Simulation summary

## an extra Sn atom in amorphous TiO2, charge +2, mean over cells' lowest sites
r²SCAN results
remark: a learned potential made the glass
Bader charge of Sn: 1.53 e
net spin moment: 0.0 μB

## (011) surface of orthorhombic Hf0.5Zr0.5O2 in space group Pbca (No. 61), long axis along a, Δμ_H2O = -1.5 eV relative to an isolated molecule's energy at 0 K, lowest-energy termination
r2SCAN+rVV10 results
remark: this method missed its lab check
surface energy: 1.68 J/m²

## amorphous oxide of Ga and Zn in the atomic ratio 2:1, Ga atom (bonded to 4 O; 3.84 Å from the defect) (the lower in coupling of 2 such) at an O vacancy with one H 2.5 Å away (charge -1; as H on metal; the missing O was bonded to 2 Ga and 2 Zn; the metals nearest to the vacant site are Zn at 1.6 Å, Ga at 2.1 Å, Ga at 2.2 Å, Zn at 2.4 Å and Ga at 3.6 Å)
HSE06 on r2SCAN geometries results
remark: such values missed their lab check; a learned potential made the glass; metals trap two of the electrons; the sign means little, as η is near 1
quadrupole coupling C_Q of ⁷¹Ga: -10.9 MHz

## amorphous oxide of In and Zn in the atomic ratio 1:3, Zn atom (bonded to 4 O; 3.43 Å from the defect) at an O vacancy (charge 0; the missing O was bonded to 2 In and 1 Zn; nearest metals In at 2.0 Å, In at 2.1 Å, Zn at 2.6 Å, Zn at 2.8 Å and Zn at 3.4 Å)
LAK on r2SCAN geometries results
remark: such values missed their lab check; a learned potential made the glass; it may ionize in a larger cell
quadrupole coupling C_Q of ⁶⁷Zn: -21.8 MHz

## an extra Mo atom in amorphous Y2O3, charge +2, Fermi level at mid-gap, mean over cells' lowest sites
PBEsol on r2SCAN geometries results
remark: not checked against measurements; a learned potential made the glass; an electronic state is unsure; the glass settled further in some cells
solution energy (against bulk Mo): 1.68 eV
solution energy (against a free Mo atom): -5.44 eV

## amorphous In-Ga oxide (In:Ga = 3:1), O atom (neighbours Ga at 1.90 Å (which has 4 O), In at 2.08 Å (7 O), In at 2.16 Å (6 O), In at 2.39 Å (6 O)), defect-free, quenched sample 8, 1 eV broadening, energy scale calibrated to ZnO's measured peak
r2SCAN with a full core hole results
remark: such values missed their lab check; a learned potential made the glass
onset of the O K-edge absorption (where the cross-section reaches 0.25 Mb): 532.46 eV
centroid of the O K-edge absorption (over 528 to 548 eV): 538.26 eV
peak energy of the O K-edge absorption (1st of 2 peaks): 534.3 eV
peak energy of the O K-edge absorption (2nd of 2 peaks): 537.1 eV

## reaction Ru(EtCp)2* → Ru(cyclo[C(CH2CH2)CHCHCHCH])(EtCp)* + H* on Al/Ru-terminated RuAl(110)
harmonic transition-state theory on optB88-vdW//rev-vdW-DF2 results
remark: the same calculation in rev-vdW-DF2 missed its lab check on barriers; an adsorbate's ring lies on the surface, and has nearly left its metal
log10 of the backward rate constant in s⁻¹ (300 °C, per site at unit coverages): -4.2

## reaction CH3C(C)C(C)CH3* → 2 CH3CC* on Ru/Si-terminated CsCl-type RuSi(110) precovered with 14.4 Si per nm², surface cell area 0.97 nm²
RPBE//rev-vdW-DF2 results
remark: not checked against measurements; the surface itself rearranges; the layer rearranges into a higher form than its reference, and a lower one may exist
reaction energy (each species adsorbed separately): 1.69 eV

## CoAl (Pm-3m), randomly placed Al atoms on Co sites, 11.8 per 100 lattice sites, or 24% of the Co sites, begun with parallel moments, atoms at rest, averaged over directions, two spin channels in parallel
r2SCAN + Kubo-Greenwood on PBEsol geometries results
remark: spin mixing could raise it; functionals differ widely on it; this functional tends to overestimate metals' moments
residual resistivity: 58.8 μΩ cm
residual resistivity per defect concentration: 5.0 μΩ cm per % of sites

## beta-Si3N4 (P63/m), Hf on Si's site next to Mg on Si's site, charge -1, spin 1/2, about Cs symmetry
PBEsol on HSE06 geometries results
net spin on all the Hf atoms: 0.00 electrons
net spin on all the Mg atoms: 0.00 electrons
net spin on all the N atoms: 0.98 electrons
net spin on all the Si atoms: 0.02 electrons

## Mn replacing Mo at the coincidence interface between tetragonal MoSi2 (110) and β-phase Si3N4 (0001), one solute per 0.53 nm² of interface, lattice-matched at 3:1 surface cells with a 29.9° twist, mismatch strain of 3.1% and 2.8% taken up by Si3N4
PBEsol results
remark: the same calculation in r2SCAN missed its lab check; an idealized interface, with no sites tried inside the Si3N4; the fracture surfaces are metastable; includes a transfer of charge that parted faces wouldn't have
Rice-Wang change in the work of separation per solute atom (negative if embrittling) (solute on the Si3N4 fracture surface): 2.51 eV

## third reaction intermediate for H3PO4-induced rupture of the Si-N bond in a Si(NH2)2(OH)-NHSiH3 cluster representing silicon nitride, in aqueous solution, 1 further explicit water, etchant at 1 mol/L, associative path; at this point: adduct
B3LYP-D4/C-PCM results
Si-N distance (bond to the leaving group): 1.951 Å

## the gas-phase ligand exchange HfI4 + TiCl4 → HfClI3 + TiCl3I
transition-state theory with Eckart tunneling on ωB97M-V//ωB97X-D3(BJ) results
remark: not checked against measurements; a lower saddle may exist; overstated, as the saddle lies below the reactants
log10 of the rate constant in cm³ molecule⁻¹ s⁻¹ (100 °C, high-pressure limit): -14.2
log10 of the rate constant in cm³ molecule⁻¹ s⁻¹ (200 °C, high-pressure limit): -14.4
log10 of the rate constant in cm³ molecule⁻¹ s⁻¹ (300 °C, high-pressure limit): -14.5
log10 of the rate constant in cm³ molecule⁻¹ s⁻¹ (400 °C, high-pressure limit): -14.6

## interstitial H in amorphous In2O3 (in cells of 150 atoms), 150-atom sample no. 6
DD-PBE0 results
remark: a learned potential made the glass; not checked against measurements
transition level below conduction band (+1/-1, between each charge's most stable site, counting only the hydride at -1): -1.12 eV
transition level below conduction band (+1/-1, between each charge's most stable site): -0.72 eV

## zinc blende Zn0.67Mg0.33O doped with Y on 12.5% of cation sites, charge-compensated by cation vacancies on 6.25% of cation sites, cell and ions relaxed to zero stress, single Zn23Mg16Y6O48 SQS cell
r2SCAN+rVV10 results
mean Bader charge of Zn: 1.25 e
mean Bader charge of Mg: 1.73 e
mean Bader charge of Y: 2.18 e
mean Bader charge of O: -1.45 e

## reaction CHNH2* → NH2* + CH* on Al/Cu-terminated η2-CuAl(001) (axes b < c < a)
harmonic transition-state theory on RPBE//rev-vdW-DF2 results
log10 of the forward rate constant in s⁻¹ (200 °C): 4.4
log10 of the forward rate constant in s⁻¹ (300 °C): 6.1
log10 of the forward rate constant in s⁻¹ (400 °C): 7.3
log10 of the backward rate constant in s⁻¹ (300 °C, per site at unit coverages): -1.5

## MFM capacitor at 0 V (ferroelectric: tetragonal P4mm PbZr0.5Ti0.5O3 (001), both electrodes: Pt (001)), 16 cation planes thick, ending in (Zr,Ti)O2 below and PbO above, ordered alloy, fcc Pt strained to fit the film, abrupt single-domain model, polarized away from the top interface
RPBE on r2SCAN+rVV10 geometries results
remark: not checked against measurements
out-of-plane electric field in the film (negative if it opposes the polarization): -3.3 MV/cm

## hydroxylated monoclinic HfO2(-111), with 2.3 terminal OH and 2.3 bridging OH per nm², band of the skeletal bend at Mo bonded to Cl and four O (mixed with the skeletal bend at Hf bonded to seven O; one mode per cell) at the reacting site before the step O-H* + O-MoO2Cl* → (O)2MoO2* + HCl (earlier: MoO2Cl2 binds at O-H and loses Cl as HCl), 1.3 nm² cell
rev-vdW-DF2 results
remark: such values missed their lab check in r2SCAN+rVV10; other bonds also changed, which the equation doesn't show; less sure, as it couples to atoms that were held
harmonic wavenumber: 294 cm-1

## theta-Al2O3 (C2/m), vacancy of O next to interstitial H, charge 0, spin 1/2, on the O site with 3 Al at a mean 1.79 Å, about Cs symmetry
PBEsol on HSE06 geometries results
remark: this charge is never the stable one
net spin on all the Al atoms: 0.54 electrons
net spin on all the H atoms: 0.19 electrons
net spin on all the O atoms: 0.27 electrons

## aqueous reaction CH3C(O)OOH + Si(OH)3(Si(SiH3)3) → CH3COOH + Si(OH)3(OSi(SiH3)3), in pure water, 1 M undissociated molecules, continuum solvation only
LC-ωPBE-D3(BJ)/SMD//B3LYP-D4 results
remark: checked against only a few measurements
Gibbs energy of reaction at 25 °C: -500.4 kJ/mol

## V_O + 2 H near the a-Al2O3/a-SiO2 interface, at a depth of 5.2 Å in amorphous Al2O3 from interface 1
HISS results
remark: one site in one model; a metastable level in HSE06; the glass itself may hold the carrier; the passivant doesn't stay bonded at the defect; includes a wider rearrangement of the stack; an unsure charge correction; the same calculation in HSE06 missed its lab check
transition level above valence band of amorphous Al2O3 (+3/+2): 0.93 eV

## a free-standing (001) film of 6 cation layers cut from antipolar orthorhombic (Pbca) ZrO2, indexed on a 10.1 × 5.3 × 5.1 Å cell, bare, doped with 1 Ti for Zr per 53 Å² cell, dopants in the second cation layer
r2SCAN+rVV10 results
remark: not checked against measurements; includes a lasting rearrangement of the host
solution energy (taking up rutile TiO2 and giving off monoclinic ZrO2): 0.310 eV per Ti
change on doping in the vacuum-level step (face near the dopants minus far face): 0.71 eV

## amorphous oxide of Ga and Zn in the atomic ratio 5:1, Ga atom (bonded to 4 O; 3.91 Å from the defect) at interstitial H (charge -1; as H on metal; nearest metals Ga at 1.6 Å, Ga at 2.3 Å, Ga at 2.6 Å, Ga at 3.0 Å and Ga at 3.2 Å)
r²SCAN results
remark: such values missed their lab check; a learned potential made the glass; usually not the lowest form at this charge
quadrupole coupling C_Q of ⁷¹Ga: -20.4 MHz
field-gradient asymmetry η: 0.23

## O_i near the SiO2/Si0.75Ge0.25(110) interface, Si0.75Ge0.25 coherently strained to Si, 8.7 Å into the Si0.75Ge0.25 from interface 1, bonded to 2 Si at charge 0
HSE06 results
remark: one site in one model; shallow levels aren't counted
stable charge across the gap of Si0.75Ge0.25: 0.00 e